Simulation summary

gaseous MnBr | ωB97M-V//PBE0-D3(BJ) | energy of the broken-symmetry quintet relative to the septet 21.5 kJ/mol
gaseous MnF | PBE0-D3(BJ) | energy of the broken-symmetry quintet relative to the septet 64.5 kJ/mol